Calculated properties

According to r2SCAN, a TiSi(100) slab [Cmmm] (5.4 Å film) has a mean nearest-neighbour (NN) spacing of 2.647 Å, a height difference between the highest and lowest nuclei in the film of 3.701 Å and a minimum atomic pair distance r_min of 2.642 Å.
At the PBEsol level, a CuSbS2(100) slab [Pnma] (12.0 Å film) shows a mean nearest-neighbour (NN) spacing of 2.331 Å, a height difference between the highest and lowest nuclei in the film of 10.77 Å and a minimum atomic pair distance r_min of 2.176 Å.
At the PBE level, a HfNi2Sb(10-10) slab [P6_3/mmc] (7.3 Å film) shows a mean nearest-neighbour (NN) spacing of 2.451 Å, a height difference between the highest and lowest nuclei in the film of 5.661 Å and a minimum atomic pair distance r_min of 2.340 Å.
At the r2SCAN level, the (110) surface of Ba2CaMoO6 [Fm-3m] (11.8 Å film) shows a mean nearest-neighbour (NN) spacing of 2.122 Å, a height difference between the highest and lowest nuclei in the film of 11.28 Å and a minimum atomic pair distance r_min of 1.784 Å.
At the LDA level, a Ni3Sn2Sb2(001) slab [C2/m] (10.1 Å film) shows a mean nearest-neighbour (NN) spacing of 2.498 Å, a height difference between the highest and lowest nuclei in the film of 8.248 Å and a minimum atomic pair distance r_min of 2.403 Å.
At the r2SCAN level, a Cu2GeSe3(010) slab [Cc] (17.9 Å film) shows a mean nearest-neighbour (NN) spacing of 2.375 Å, a height difference between the highest and lowest nuclei in the film of 16.25 Å and a minimum atomic pair distance r_min of 2.328 Å.
According to PBE+D3(BJ), a nanosheet of HfSn4S10 [C2/m] (2 layers) (remark: doubtful: the k-mesh, or the interpolation on it, may be too coarse) has a mean nearest-neighbour (NN) spacing of 2.566 Å, a thickness excluding van der Waals radii of 8.790 Å and a mean interlayer spacing ⟨d⟩ of 5.773 Å.
According to PBEsol, a HfVO4(100) slab [P-42_1m] (9.3 Å film) has a mean nearest-neighbour (NN) spacing of 1.879 Å, a height difference between the highest and lowest nuclei in the film of 9.028 Å and a minimum atomic pair distance r_min of 1.739 Å.
At the PBEsol level, a LaY(11-20) slab [P-6m2] (10.9 Å film) shows a mean nearest-neighbour (NN) spacing of 3.470 Å, a height difference between the highest and lowest nuclei in the film of 9.156 Å and a minimum atomic pair distance r_min of 3.462 Å.
At the PBEsol level, the (100) surface of In5P3As2 [I-4m2] (4.2 Å film) shows a mean nearest-neighbour (NN) spacing of 2.513 Å, a height difference between the highest and lowest nuclei in the film of 2.917 Å and a minimum atomic pair distance r_min of 2.482 Å.
According to r2SCAN, a HfWC(11-20) slab [P3m1] (6.2 Å film) has a mean nearest-neighbour (NN) spacing of 2.098 Å, a height difference between the highest and lowest nuclei in the film of 4.748 Å and a minimum atomic pair distance r_min of 1.999 Å.
At the PBEsol level, the (010) surface of NaLiS2 [C2/m] (4.6 Å film) shows a mean nearest-neighbour (NN) spacing of 2.381 Å, a height difference between the highest and lowest nuclei in the film of 2.583 Å and a minimum atomic pair distance r_min of 2.137 Å.
According to PBEsol, a BaSrHf2O6(100) slab [I-42m] (5.8 Å film) has a mean nearest-neighbour (NN) spacing of 2.091 Å, a height difference between the highest and lowest nuclei in the film of 4.708 Å and a minimum atomic pair distance r_min of 1.914 Å.
According to PBEsol, a Mg5Pb(10-10) slab [P-62m] (4.8 Å film) has a mean nearest-neighbour (NN) spacing of 3.118 Å, a height difference between the highest and lowest nuclei in the film of 3.255 Å and a minimum atomic pair distance r_min of 3.110 Å.
According to PBEsol, an orthorhombic NiGe(001) slab [Pnma] (11.5 Å film) has a mean nearest-neighbour (NN) spacing of 2.332 Å, a height difference between the highest and lowest nuclei in the film of 10.27 Å and a minimum atomic pair distance r_min of 2.318 Å.
At the PBE level, the (101) surface of L10 MnGa [P4/mmm] (6.5 Å film) shows a mean nearest-neighbour (NN) spacing of 2.631 Å, a height difference between the highest and lowest nuclei in the film of 4.744 Å and a minimum atomic pair distance r_min of 2.614 Å.
According to PBEsol, a cubic Ag2O(111) slab (8.1 Å film) has a mean nearest-neighbour (NN) spacing of 2.050 Å, a height difference between the highest and lowest nuclei in the film of 6.749 Å and a minimum atomic pair distance r_min of 2.022 Å.
According to PBE+D3(BJ), a nanosheet of TlGaSeTe [P3m1] (1 layer) has a mean nearest-neighbour (NN) spacing of 2.670 Å, a thickness excluding van der Waals radii of 5.265 Å and an a of 4.095 Å.
According to PBE, a LuAlO3(11-20) slab [R3c] (5.2 Å film) has a mean nearest-neighbour (NN) spacing of 1.923 Å, a height difference between the highest and lowest nuclei in the film of 4.399 Å and a minimum atomic pair distance r_min of 1.816 Å.
According to PBE, a TiVSi4(110) slab [F222] (4.1 Å film) has a mean nearest-neighbour (NN) spacing of 2.498 Å, a height difference between the highest and lowest nuclei in the film of 2.370 Å and a minimum atomic pair distance r_min of 2.453 Å.
According to PBEsol, a RbTlTe(010) slab [Pnma] (5.1 Å film) has a mean nearest-neighbour (NN) spacing of 3.193 Å, a height difference between the highest and lowest nuclei in the film of 3.318 Å and a minimum atomic pair distance r_min of 3.056 Å.
According to PBE, a CoCu2(001) slab [I4/mmm] (5.6 Å film) has a mean nearest-neighbour (NN) spacing of 2.497 Å, a height difference between the highest and lowest nuclei in the film of 3.630 Å and a minimum atomic pair distance r_min of 2.497 Å.
According to PBEsol, an ordered Al0.5Ga0.5As(11-20) slab [P3m1] (12.0 Å film) has a mean nearest-neighbour (NN) spacing of 2.440 Å, a height difference between the highest and lowest nuclei in the film of 10.47 Å and a minimum atomic pair distance r_min of 2.408 Å.
At the PBEsol level, an ordered Hf0.5Ti0.5Si(100) slab [Pmn2_1] (5.5 Å film) shows a mean nearest-neighbour (NN) spacing of 2.481 Å, a height difference between the highest and lowest nuclei in the film of 3.931 Å and a minimum atomic pair distance r_min of 2.387 Å.
According to r2SCAN, an ordered Hf0.5Zr0.5O2(010) slab [Pc] (10.5 Å film) has a mean nearest-neighbour (NN) spacing of 2.009 Å, a height difference between the highest and lowest nuclei in the film of 10.14 Å and a minimum atomic pair distance r_min of 1.983 Å.
According to PBE, a MoNiSi(110) slab [F-43m] (4.0 Å film) has a mean nearest-neighbour (NN) spacing of 2.353 Å, a height difference between the highest and lowest nuclei in the film of 2.158 Å and a minimum atomic pair distance r_min of 2.326 Å.
At the PBE+D3(BJ) level, a nanosheet of HfSTe [P3m1] (2 layers) shows a mean nearest-neighbour (NN) spacing of 2.653 Å, a thickness excluding van der Waals radii of 9.498 Å and a mean interlayer spacing ⟨d⟩ of 6.265 Å.
At the PBEsol level, a Co3Pt(111) slab [Pm-3m] (8.3 Å film) shows a mean nearest-neighbour (NN) spacing of 2.456 Å, a height difference between the highest and lowest nuclei in the film of 6.298 Å and a minimum atomic pair distance r_min of 2.426 Å.
According to PBE, a FeCl2(100) slab [P4_2/mnm] (11.9 Å film) (remark: not the ground state) has a mean nearest-neighbour (NN) spacing of 2.368 Å, a height difference between the highest and lowest nuclei in the film of 11.94 Å and a minimum atomic pair distance r_min of 2.362 Å.
At the PBEsol level, the (10-10) surface of AgRhO2 [P63/mmc] (5.3 Å film) shows a mean nearest-neighbour (NN) spacing of 2.013 Å, a height difference between the highest and lowest nuclei in the film of 4.271 Å and a minimum atomic pair distance r_min of 1.969 Å.
According to PBEsol, a MoSnSi(0001) slab [P3_212] (4.7 Å film) has a mean nearest-neighbour (NN) spacing of 2.554 Å, a height difference between the highest and lowest nuclei in the film of 3.553 Å and a minimum atomic pair distance r_min of 2.419 Å.
According to PBE, a PbSiGe2(11-20) slab [P3m1] (4.2 Å film) has a mean nearest-neighbour (NN) spacing of 2.521 Å, a height difference between the highest and lowest nuclei in the film of 3.156 Å and a minimum atomic pair distance r_min of 2.379 Å.